When SiH(NMe2)3 adsorbed on Si(110), with one H on each top Si atom (not dissociated, surface concentration 0.80E14 cm-2) is calculated with r²SCAN+rVV10, the smallest interatomic distance between non-bonded adsorbate H and surface Si atoms is 2.91 Å.
When atomic H adsorbed on α-cristobalite SiO2(101) with 4.9 F per nm² (adsorbate density 0.61 nm^-2) is calculated with r²SCAN+rVV10, the smallest interatomic distance between non-bonded adsorbate H and surface Si atoms is 3.29 Å.